Calculated properties

Ti4SiN2(023) surface in Cmcm
functional: DFT-PBEsol
specific surface energy: 2.29 J/m^2

AlSiO3 in P-31m
functional: Boltzmann equation in r2SCAN
coherence fraction κC/(κP + κC) at 300 K from r2SCAN BTE calculations: 1.02 %
r2SCAN anisotropy ratio (max/min) of the lattice thermal conductivity κL at 300 K: 1.5
smallest principal value of the lattice thermal conductivity tensor at 300 K calculated with the r²SCAN functional: 45.59 W/m-K
average frequency-normalised phonon broadening at 300 K at the r2SCAN level: 0.5 %
mean κ_lat at T = 300 K obtained by solving the phonon Boltzmann equation with r2SCAN force constants: 60.93 W/m-K

Ca4Al6CrO16 in I-4
functional: DFT-r2SCAN
average volume per atom: 14.8 Å^3/atom

ThGeTe in I4/mmm
functional: r2SCAN+rVV10
lowest of the three principal plasma energies: 1.68 eV
ratio of the second-largest to the largest principal plasma energy: 1
solar absorption efficiency of a flat surface: 55 %
visible light transmittance of a film 200 nm thick: 0.00 %
plasmonic quality factor −ε1/ε2 at 555 nm: 0.00
reflectivity R(λ = 555 nm): 40 %

cementite (Fe3C) in Pnma
functional: G0W0@PBEsol
G0W0/PBEsol hot-electron lifetime at 2 eV: 2.8 fs
electron IMFP at 2 eV from PBEsol-based G0W0: 0.5 nm
electron IMFP at 5 eV from PBEsol-based G0W0: 0.4 nm
G0W0/PBEsol hot-hole lifetime at 2 eV: 2.8 fs
PBEsol+G₀W₀ inelastic mean free path (IMFP) of 2 eV holes: 0.3 nm
majority-to-minority electron IMFP ratio λ↑/λ↓ at 2 eV from G₀W₀ with a PBEsol starting point: 5.19

CsMgH3 in R-3m
functional: r2SCAN with independent particles and HSE06's gap, at long wavelengths
Δn(ω→0) in the IPA: 0.003
n(0) (IPA): 1.81

Na5Ca2 in R-3m
functional: DFT-PBEsol
formation enthalpy: 0.02 eV/atom

sulvanite-type copper vanadium telluride
functional: Boltzmann equation in the hybrid HSE06
wave-like tunneling fraction of κL at 300 K from the Boltzmann transport equation with HSE06: 0.93 %
highest-to-lowest directional ratio of lattice thermal conductivity κl at 300 K obtained by solving the BTE with HSE06: 1.00
lowest principal lattice thermal conductivity (LTC) at 300 K from an HSE06 phonon BTE calculation: 5.28 W/m-K
HSE06-BTE average phonon linewidth normalized by frequency at 300 K: 1.04 %
κl,avg (HSE06, T = 300 K): 5.28 W/m-K